DFT results

We ran MS1 on La₂Ni₄InGa₃ (P4̄m2) and found that its average DOS within approximately ±0.4 eV of the Fermi level is 0.738 states/eV per atom. We ran r2SCAN+rVV10 on a neutral Au-on-Nb antisite (site 3 of 6) in Nb13Au3 (Pmmm) (32-atom cell) and found that its average DOS within approximately ±0.4 eV of the Fermi level is 0.948 states/eV per atom. When a substitutional Mg impurity at the Ti site (14-fold site) in Ti₂Ni (Fd3̄m) (1 out of 16) is calculated with GGA-PBEsol, the average DOS within approximately ±0.4 eV of the Fermi level is 1.370 states/eV per atom. We ran GAM on Ca₄Zn₃ (Fmmm) and found that its average DOS within approximately ±0.4 eV of the Fermi level is 0.666 states/eV per atom. We ran r2SCAN+D3(BJ)-ATM on a substitutional Ag impurity at the Si site in Nb₃Si₂ (P4/mbm) (1 out of 12) and found that its average DOS within approximately ±0.4 eV of the Fermi level is 0.485 states/eV per atom. When Zr substituting for W (site 5 of 6) in Ta3W12Mo (C2/m) (1 in 36) is calculated with r2SCAN+D3(BJ)+SOC, the average DOS within approximately ±0.4 eV of the Fermi level is 0.402 states/eV per atom. We ran LDA on a substitutional Cu impurity at the Ir site (site 2 of 2) in VMoIr₆ (P6̄m2) (doped with 16.7% copper) and found that its average DOS within approximately ±0.4 eV of the Fermi level is 0.718 states/eV per atom. We ran WC on WVO4 (Pbcn) (remark: not the ground state) and found that its average DOS within approximately ±0.4 eV of the Fermi level is 0.526 states/eV per atom, its spin polarisation of the electronic states near the Fermi level is 11.32 % and its largest atomic spin magnetic moment is 1.756 μB. When a substitutional As impurity at the Si site (site 4 of 11) in Si₁₁C (P3m1) (doped with 9.09% arsenic) is calculated with LDA, the average DOS within approximately ±0.4 eV of the Fermi level is 0.274 states/eV per atom. When Pb substituting for Ge (next to 6 Pd and 3 Sc) in ScPdGe (P31m) (1 in 9) is calculated with r²SCAN, the average DOS within approximately ±0.4 eV of the Fermi level is 0.504 states/eV per atom. When IrPt₂PdSi₄ (Pm) is calculated with LDA, the average DOS within approximately ±0.4 eV of the Fermi level is 0.240 states/eV per atom. When ZrW₂MoS₈ (Cm) is calculated with r2SCAN+SOC, the average DOS within approximately ±0.4 eV of the Fermi level is 0.261 states/eV per atom. We ran r²SCAN on Li substituting for Ir in IrAl3 (P63/mmc) (12.5% Li) and found that its average DOS within approximately ±0.4 eV of the Fermi level is 0.230 states/eV per atom. When a neutral native S interstitial in Pt₅S₃Se₆Te (P3m1) (45 atoms per supercell) is calculated with HSE06+D3(BJ), the average DOS within approximately ±0.4 eV of the Fermi level is 0.166 states/eV per atom. When a neutral H interstitial in NbCo4Au (F-43m) (24-atom cell) is calculated with HSE (remark: doubtful: the run may have ended in a false, metastable or unconverged electronic or spin state), the average DOS within approximately ±0.4 eV of the Fermi level is 0.307 states/eV per atom, the spin polarisation of the electronic states near the Fermi level is -8.52 %, the total magnetization of the cell is 24.94 μB and the largest atomic spin magnetic moment is 2.064 μB. We ran r2SCAN+SOC on Au₁₂Ge (Im3̄) and found that its average DOS within approximately ±0.4 eV of the Fermi level is 0.333 states/eV per atom. When a substitutional Pt impurity at the Ag site in Y₂AgSn (P4/mmm) (doped with 25% platinum) is calculated with r2SCAN+SOC, the average DOS within approximately ±0.4 eV of the Fermi level is 0.624 states/eV per atom. When a substitutional S impurity at the Se site in Sc₃SiSe₂ (Immm) (doped with 10% sulfur) is calculated with WC, the average DOS within approximately ±0.4 eV of the Fermi level is 0.352 states/eV per atom. We ran HSE on a neutral Sr-on-Ba antisite in Ba2SrZn (P4/mmm) (32-atom cell) and found that its average DOS within approximately ±0.4 eV of the Fermi level is 0.911 states/eV per atom. We ran HISS on the neutral Al vacancy in Co₇Al (Fm3̄m) (32 atoms per supercell) (remark: doubtful: the cells may be in different spin or electronic states, so their differences needn't come from the stated change) and found that its average DOS within approximately ±0.4 eV of the Fermi level is 0.144 states/eV per atom, its spin polarisation of the electronic states near the Fermi level is 68.41 %, its total magnetization of the cell is 51.01 μB and its largest atomic spin magnetic moment is 2.187 μB. When LaPd₂Au (Pmma) is calculated with r²SCAN, the average DOS within approximately ±0.4 eV of the Fermi level is 0.357 states/eV per atom. We ran r²SCAN on Mg substituting for Nb in Nb3Te (Pm-3n) (1 in 24) and found that its average DOS within approximately ±0.4 eV of the Fermi level is 0.532 states/eV per atom. We ran MVS on InAu₂Sb (Cm) (remark: doubtful) and found that its average DOS within approximately ±0.4 eV of the Fermi level is 0.336 states/eV per atom. When a substitutional Sr impurity at the Ca site in 6R-calcium disilicide (R3̄m) (1 out of 8) is calculated with LAK, the average DOS within approximately ±0.4 eV of the Fermi level is 0.119 states/eV per atom.